Computed values

Calculations on Y₄Sc₃ (C2/m) with r2SCAN yield an intraband plasma frequency of 1.94 eV, a Fermi-surface rms average of vF of 1.88 ×10⁵ m/s, a figure of merit ρ0λ of 26.8 ×10⁻¹⁶ Ω m², a minimum plasma energy ħω_p of 1.20 eV, a largest intraband plasma frequency of 2.66 eV and a resistivity–mean free path product along the best axis of 14.6 ×10⁻¹⁶ Ω m².